DFT results

In experiments on bulk GaSb (phase not stated), the band gap is 0.7 eV (direct, Γ15v-Γ1c transition). We ran HSE06 on a (100)-oriented surface of GaSb (gallium antimonide) [I-4m2] (10.9-Å-thick slab) and found that its calculated band gap is 0.00 eV.
We ran PBEsol on V3TiC2Ge2 [P3m1] and found that its density of states within about 0.4 eV of the Fermi level is 0.600 states/eV per atom.
When Fe2Mn [P-3m1] is calculated with PBEsol, the elastic constant C44 is 90.64 GPa, the largest spin moment on one atom is 2.023 μB, the Poisson's ratio (Hill average) is 0.305, the longitudinal speed of sound in a polycrystal is 6.729 km/s, the transverse speed of sound in a polycrystal is 3.565 km/s and the elastic Debye temperature is 538.4 K.
We ran DSH on substitutional Te on the Bi site (site 2 of 2) in strontium palladium bismuth oxide SrPdBi2O6 [R3] (site fraction 1/8) (remark: doubtful: the cells may differ in a second way, such as a distortion that only some of them made, so their differences needn't come from the stated change) and found that its calculated widest gap near the Fermi level is 1.600 eV and its calculated gap between filled and empty levels is 0.000 eV.
When a slab cut parallel to the (110) plane of V-W-Ru compound V4WRu (thickness ≈ 8 Å, Rh substituted for the outermost Ru) is calculated with r2SCAN, the magnetic moment is 0.14 μB per atom.
We ran HSE06 on substitutional Zr on the Ti site in lanthanum titanium antimonide La3TiSb5 [P6_3/mcm] (site fraction 1/4) and found that its density of states within about 0.4 eV of the Fermi level is 0.246 states/eV per atom.
When Sc2AsSb [R-3m] is calculated with mTASK, the density of states within about 0.4 eV of the Fermi level is 0.110 states/eV per atom.
When HoNi2Ge2 [I4/mmm] is calculated with PBEsol+DMFT (remark: not the ground state; 4f levels left out), the calculated band gap is 0.00 eV.